Task: estimate the r2SCAN+rVV10 result for a neutral Cu-on-In antisite in La3Rh2CuIn3 in P31m (27-atom cell, from the pure elements) (remark: doubtful: it includes the strain energy of another functional's geometry).
Answer: ΔEf 1.4 eV

Q: What does OFR2 give for the neutral v(O) defect (3-fold site) in Al3PO7 in No. 160 (33-atom cell, from the pure elements)?
A: The ΔEf is 6.9 eV.

Task: estimate the r2SCAN+rVV10 result for the neutral Li(i) defect in CsCrVCl6 in No. 149 (27-atom cell, from the pure elements).
Answer: ΔEf -1.9 eV

Task: estimate the LDA result for the neutral S(i) defect in Cd5HgS3Se3 in No. 8 (36-atom cell, from the pure elements) (remark: doubtful: it includes the strain energy of another functional's geometry).
Answer: ΔEf 0.7 eV

Q: What does r2SCAN+SOC give for a neutral S vacancy (site 4 of 6) in CdZn5S6 in Cm (48-atom cell, from the pure elements) (remark: doubtful: it includes the strain energy of another functional's geometry)?
A: The ΔEf is 4.0 eV.

Task: estimate the HSE06 result for a neutral Sc vacancy (site 4 of 5) in YSc5AlN7 in Cm (42-atom cell, from the pure elements) (remark: doubtful: it includes the strain energy of another functional's geometry).
Answer: ΔEf 11.4 eV

Task: estimate the r²SCAN result for a neutral W-on-Mo antisite (site 3 of 3) in W7Mo5 in Cmmm (24-atom cell, W-rich).
Answer: ΔEf 0.0 eV

Q: What does optB86b-vdW give for a neutral Au vacancy in AuCu7 in Fm-3m (32-atom cell, Cu-rich) (remark: doubtful: it includes the strain energy of another functional's geometry)?
A: The ΔEf is 1.2 eV.